DFT results

| Compound | Case | Functional | Remark | O 1s BE shift (initial state only) vs. mean O BE of the defect-free film [eV] | Initial-state contribution to the O 1s binding energy shift, referenced to the same atom with no defect present [eV] |
|---|---|---|---|---|---|
| amorphous InGaZnO4 (cooled at 270 K/ps) | O atom (bonded to 1 In, 2 Ga and 1 Zn; 3.71 Å from the defect) at interstitial H (charge -1; as H on metal; nearest metals Ga at 1.7 Å, In at 2.0 Å, In at 2.7 Å, Ga at 3.1 Å and Ga at 3.1 Å) | r2SCAN meta-GGA | not checked against measurements; a learned potential made the glass; usually not the lowest form at this charge; without the cell's charged background, about 0.2 eV higher per unit of positive charge; with the core hole its sign may differ | 0.34 | -0.36 |